Computed values

## Hf0.5Zr0.5O2 (polar orthorhombic, No. 29) doped with In and Ta on 3.12% and 3.12% of the cation sites respectively, σ = 0, single SQS configuration, Hf15Zr15InTaO64
hybrid DFT (HSE06) results
one third of the trace of the static dielectric tensor at fixed strain: 22.9
ε11^S (static, a = long axis): 19.8
clamped static relative permittivity along b: 24.9
εc at fixed strain (static, polar axis): 24.0

## CaPdIn4 (space group Cmcm), r2SCAN structure, axes a < c < b
HSE06 + Boltzmann transport with a constant relaxation time results
remark: the same calculation in r2SCAN missed its lab check on Hall coefficients for a constant mean free path
295 K ordinary Hall coeff. (low field, B along a, − for electrons, + for holes): 0.136 ×10⁻¹⁰ m³/C
weak-field ordinary Hall coefficient at 295 K with the magnetic field along the b axis: -0.189 ×10⁻¹⁰ m³/C
ordinary weak-field Hall coefficient at 295 K with the field along the c axis (negative for electron-like carriers): 2.40 ×10⁻¹⁰ m³/C
direction-averaged ordinary low-field Hall coefficient RH at 295 K (negative for electrons): 0.783 ×10⁻¹⁰ m³/C

## monoclinic HfO2, defect pair of C substituting for O and N substituting for O, charge +1, at a 3-fold site of O, C1 symmetry, atom: the defect's N, with 1 C and 3 Hf as neighbours
DFT (r2SCAN) results
largest principal self-force constant with all other atoms frozen: 51.1 eV/Å²
intermediate principal value of the onsite force-constant tensor Φii (all other atoms clamped): 17.0 eV/Å²
lowest eigenvalue of the single-atom Hessian (all other atoms frozen): 8.07 eV/Å²

## Si, defect pair of a substitutional Al atom and a Ni interstitial, charge 0, spin 1/2, about Cs symmetry, nucleus: Ni with 5 Si at 2.31 to 2.38 Å and 1 Al at 2.36 Å, part of the defect and with the most spin
hybrid DFT (HSE06) results
remark: not checked against measurements; rough, as it's sensitive to the k-mesh
NQCC of ⁶¹Ni: -22.6 MHz
electric field gradient asymmetry parameter: 0.09

## nitrogen-on-oxygen substitutional defect in InGaZnO4 (amorphous), parent site O, CN = 3: Ga (1.82 Å), In (2.10 Å), In (2.11 Å)
HISS results
remark: a learned potential made the glass; not checked against measurements, and a related check on crystals missed; a single hole may be bound too weakly; one site in one model
E_CBM - E(1+/0): 1.94 eV
E_CBM - E(0/1-): 0.53 eV
E(1+/0) - E_VBM: 1.32 eV
E(0/1-) - E_VBM: 2.72 eV

## gaseous Sc(CH3CH(CH3)O)Cl2
ωB97X-D3(BJ) results
dipole moment: 3.90 D

## reaction of adsorbed IrF6 with adsorbed Si to give adsorbed IrF5 and adsorbed SiF on Ir(111) pre-covered with 7.8 Si atoms per nm², 1.03 nm² of surface per periodic cell
r2SCAN+rVV10//rev-vdW-DF2 results
remark: the same calculation in rev-vdW-DF2 missed its lab check on clean surfaces' barriers; the surface itself rearranges; an adsorbed state may be short-lived; it may split as it lands; only an estimate, as no saddle converged; the top lies below the separated reactants or products
activation barrier from reactants adsorbed at infinite separation: -1.04 eV

## the gas-phase dissociation Ni(N2) → Ni + N2
CCSD(T)//ωB97X-D3(BJ) results
remark: not checked against measurements; some of this molecule's thresholds have a large triples correction
dissociation energy at 0 K: 0.93 eV